formula & symmetry & system & method & remark & result \\
\hline
4H-SiC & P63mc & C self-interstitial next to an O interstitial defect, 4H polytype, charge +2, Cs symmetry, local vibrational mode: the 3rd highest of 6 found about its light atoms & r²SCAN & further local modes may be missing & isotope shift of the harmonic wavenumber (¹³C in place of ¹²C at the defect's C) -2.4 cm-1; isotope shift of the harmonic wavenumber (¹⁸O in place of ¹⁶O at the defect's O) -39.5 cm-1 \\
amorphous Al2O3 surface bearing 7.2 OH groups per nm² & - & reaction PhPO3H2 → C6H6O3P* + H* (by O-H scission; PhPO3H2 = phenylphosphonic acid), 1.11 nm² cell & r2SCAN+rVV10 & one patch of a glass that a learned potential made; other bonds change too; the slab has a lower form & H-O distance at the transition state (a bond that the reaction forms) 1.29 Å; O-Al distance at the transition state (a bond that the reaction forms) 1.87 Å; O-H distance at the transition state (a bond that the reaction breaks) 1.17 Å; lower bound on the transition state's imaginary frequency 492 cm-1 \\
the gas-phase ion-pair formation e⁻ + WO2Me2 → W(O)Me2⁺ + O⁻ + e⁻ & - & - & PBE0-D3(BJ)//ωB97X-D3(BJ) & not checked against measurements & thermochemical threshold energy at 0 K 13.47 eV \\
disordered RuO2 layer on Ru(0001), with 3.8 OH per nm² (a model of ruthenium's native oxide) versus amorphous SiO2 with 4.1 OH per nm² & - & initial uptake of MoCl5 with no inhibitor, precursor at 10 Pa & transition-state theory on rev-vdW-DF2//r2SCAN+rVV10 (no better than guessing on published processes) & this method missed its lab check on sticking probabilities; first steps on ideal surfaces, not a film's selectivity; one patch of a glass that a learned potential made; the limits are for a further step that takes 1 s or no time; the slab has a lower form; this approach missed its lab check on selectivity; uptake on SiO2 may be too low; uptake on oxidised Ru may be too high & lower limit of log10 of the uptake rate on oxidised Ru over that on SiO2 (400 °C) -0.5; lower limit of log10 of the uptake rate on oxidised Ru over that on SiO2 (550 °C) -3.0; upper limit of log10 of the uptake rate on oxidised Ru over that on SiO2 (400 °C) 2.5; upper limit of log10 of the uptake rate on oxidised Ru over that on SiO2 (550 °C) 2.8 \\